With r2SCAN, we obtain for B at the fcc Rh Σ7 (321)[-111] symmetric tilt GB (one solute per 0.81 nm² of boundary area) (remark: only its sign was checked against measurements; the host has moments that may be an artifact) a Rice-Wang change in the work of separation per solute atom (negative if embrittling) (solute at its most stable site on either fracture surface) of 0.13 eV and a change in the work of separation per area (solute at its most stable site on either fracture surface) of 0.03 J/m².
With r2SCAN, we obtain for Al in the Σ5 (001) twist grain boundary of BCC Mo (one solute per 0.99 nm² of boundary area) (remark: only its sign was checked against measurements) a Rice-Wang change in the work of separation per solute atom (negative if embrittling) (solute left where the cleavage finds it) of -0.77 eV and a change in the work of separation per area (solute left where the cleavage finds it) of -0.12 J/m².